1. bare CoSi2(111), ending in a Si-Co-Si trilayer, etch step SF6(g) → 3 F (each on 1 Si) + SF3 (near the surface, with no covalent bond to it), where the SF3 is held as a cation (SF6 breaking its S-F bond), 1.10 nm² cell: r²SCAN+rVV10 (remark: not checked against measurements) adsorption energy before reaction (negative if bound) -0.20 eV, reaction energy (from the separated reactants to the product) -4.45 eV
2. 4H-silicon carbide, complex formed by an O-for-C substitution and a H interstitial, minimum-energy configuration at every charge state: DD-r²SCAN (remark: not checked against measurements) lowest principal value of the elastic dipole (positive if it expands the crystal) (charge -1, Fermi level at the valence band top) -7.3 eV, middle principal value of the elastic dipole (positive if it expands the crystal) (charge -1, Fermi level at the valence band top) 5.2 eV, highest principal value of the elastic dipole (positive if it expands the crystal) (charge -1, Fermi level at the valence band top) 24.3 eV
3. gaseous AgCl(CNMe), name: chloro(methyl isocyanide)silver: ωB97X-D3(BJ) zero-point energy 1.323 eV, lowest harmonic wavenumber 42 cm-1, highest harmonic wavenumber 3185 cm-1
4. initially bare ZrO2(-111) (monoclinic phase), 6.8 O/nm² exchanged, 2 Cl in for every O out, reaction O(surface) + Cl2(g) → 2 Cl(surface) + 1/2 O2(g), surface area of 1.33 nm² per cell: HSE06//r²SCAN+rVV10 (remark: not checked against measurements; a rebuilt layer, which a real surface needn't reach) mean reaction energy (from zero up to this coverage) 0.00 eV
5. conversion of one MoF6(g) with 6 Zn(C2H5)2(g) to Mo(s), releasing 6 Zn(C2H5)F(g), 6 C2H4(g) and 3 H2(g): optB88-vdW//rev-vdW-DF2 (remark: this method missed its lab check, putting depositions too far uphill) electronic reaction energy 3.66 eV, reaction free energy with each gas at 1 bar (200 °C) -2.57 eV, reaction free energy with each gas at 1 bar (300 °C) -3.68 eV, reaction free energy with each gas at 1 bar (400 °C) -4.78 eV
6. amorphous InGaZnO4, Ga atom (bonded to 4 O; 3.70 Å from the defect) at an O vacancy holding one H (charge +1; as H on metal; the missing O was bonded to 2 In and 1 Ga; nearest metals Ga at 1.8 Å, In at 2.2 Å, In at 3.0 Å, Ga at 3.7 Å and Ga at 3.7 Å): HSE06 on r²SCAN geometries (remark: such values missed their lab check; a learned potential made the glass) quadrupole coupling C_Q of ⁷¹Ga -15.2 MHz
7. H-covered Si(110), reaction SiHCl(g) + H* → SiH2Cl* (insertion in a surface bond) at a surface Si atom, 1.25 nm² cell: transition-state theory on rev-vdW-DF2//r²SCAN+rVV10 (remark: not checked against measurements) log10 of the rate of crossing the barrier in s⁻¹ (from the gas at 1 Torr, per free site, 600 °C) 4.1, log10 of the rate of crossing the barrier in s⁻¹ (from the gas at 1 Torr, per free site, 800 °C) 3.7, log10 of the rate of crossing the barrier in s⁻¹ (from the gas at 1 Torr, per free site, 1000 °C) 3.5, log10 of the rate constant of crossing the barrier in s⁻¹ (from the adsorbed state, 400 °C) 11.1, log10 of the rate constant of crossing the barrier in s⁻¹ (from the adsorbed state, 600 °C) 11.4, log10 of the rate constant of crossing the barrier in s⁻¹ (from the adsorbed state, 800 °C) 11.6
8. gas-phase reaction [InEt]2 → 2 InEt: a collision-limit estimate on PBE0-D3(BJ) (remark: not checked against measurements; at the collision or kT/h limit) log10 of an upper bound on the high-pressure rate constant in s⁻¹ (300 °C) 13.1
9. alpha-quartz silicon dioxide, complex formed by a H interstitial and an O interstitial, charge 0, spin 1/2, about C1 symmetry, nucleus: Si with 5 O at 1.63 to 1.95 Å, 1.95 Å from the atom with the most spin: PBEsol on HSE06 geometries net spin on the atom (in its Voronoi cell) -0.007 electrons
10. gaseous Mo(CO)2(N2), name: dicarbonyl(dinitrogen)molybdenum: ωB97M-V//ωB97X-D3(BJ) (remark: a ground state's spin is unsure) change in the cation's energy on relaxing from the neutral's geometry -0.41 eV
11. vacuum-separated HfO2 (001) slab containing 6 cation planes and constructed from the non-centrosymmetric orthorhombic structure (space group Pca2_1), polar axis along c, N-for-O substitution on the positive face and H⁺ adsorption on the negative face, 1 of each per 26 Å² cell: r²SCAN+rVV10 (remark: not checked against measurements) spacing between cation layers 1 and 2 (counted from the polarization's positive face) 2.229 Å, spacing between cation layers 2 and 3 (counted from the polarization's positive face) 2.543 Å, spacing between cation layers 3 and 4 (counted from the polarization's positive face) 2.494 Å, spacing between cation layers 4 and 5 (counted from the polarization's positive face) 2.530 Å, spacing between cation layers 5 and 6 (counted from the polarization's positive face) 2.486 Å
12. system of two uncharged Co atoms in free space, pair energy minus the sum of the isolated-atom energies, lowest state found: scalar-relativistic Hartree-Fock (remark: not checked against measurements) interaction energy (2 Å apart) 3.058 eV
13. N(CH3)2 adlayer on Al-terminated Al3Ta(110), in-plane cell area 1.4 nm²: r²SCAN+rVV10//rev-vdW-DF2 (remark: not checked against measurements) mean formation energy per adsorbate (5.7 per nm², against CH4(g), NH3(g) and H2(g)) 1.52 eV
14. CCCCH(O)CH ring adsorbed on Ru(10-15): rev-vdW-DF2 net Bader charge on the adsorbate -1.58 e, work function change on adsorption (one adsorbate per 1.35 nm²) -0.16 eV, highest harmonic wavenumber of the adsorbate 3059 cm-1
15. Ir(CH3C(O)CC(CH3)O)(C2H4)2 adsorbed on Ir(211): rev-vdW-DF2 C-H bond length within the adsorbate 1.19 Å, Ir-O bond length within the adsorbate 2.13 Å, longest C-O bond length within the adsorbate 1.28 Å
16. Ta (tantalum metal) (Im-3m), Cu interstitial migration: PBEsol on r²SCAN geometries (remark: not checked against measurements) solution energy at the highest saddle (against bulk Cu) 3.81 eV